Calculated properties

Calculations on Y2ThGeSe3 (space group Cc) with r²SCAN+rVV10 yield a rigidity modulus of 43 GPa and a modulus of elasticity in tension of 108 GPa.
With DFT-r2SCAN, we obtain for IrZn2In (space group Cmcm) a rigidity modulus of 26 GPa and a modulus of elasticity in tension of 70 GPa.
Calculations on Rb2O (space group P-3m1) with r²SCAN+rVV10 yield a rigidity modulus of 5.1 GPa and a modulus of elasticity in tension of 13.2 GPa.
With DFT-r2SCAN, we obtain for ScRu2Pd2Al3 (space group P-4m2) a rigidity modulus of 84 GPa and a modulus of elasticity in tension of 219 GPa.
Calculations on C54 TiGe2 (space group Fddd) with DFT-PBE yield a rigidity modulus of 83 GPa and a modulus of elasticity in tension of 199 GPa.
Calculations on PdUO4 (space group P21/c) with DFT-r2SCAN yield a rigidity modulus of 41 GPa and a modulus of elasticity in tension of 109 GPa.
With DFT-r2SCAN, we obtain for CrFeBe4 (space group F-43m) a rigidity modulus of 153 GPa and a modulus of elasticity in tension of 319 GPa.
With DFT-r2SCAN, we obtain for EuAu2InO4 (space group P2/m) a rigidity modulus of 27 GPa and a modulus of elasticity in tension of 75 GPa.
Calculations on Ni3ZnB (space group Pm-3m) with DFT-r2SCAN yield a rigidity modulus of 48 GPa and a modulus of elasticity in tension of 132 GPa.
Calculations on Li5Fe2Al3O10 (space group C2/m) with r²SCAN+U yield a rigidity modulus of 96.9 GPa and a modulus of elasticity in tension of 238 GPa.
Measurements on RbCaF3 (Pm-3m) find a shear modulus of 27.28 GPa (perovskite, 298 K, Hill average of measured single-crystal constants, ultrasonic pulse). With DFT-PBE, we obtain for cubic perovskite RbCaF3 a rigidity modulus of 26 GPa and a modulus of elasticity in tension of 66 GPa.
Calculations on Cs2TlInTe4 (space group I-42m) with r²SCAN+rVV10 yield a rigidity modulus of 11 GPa and a modulus of elasticity in tension of 28 GPa.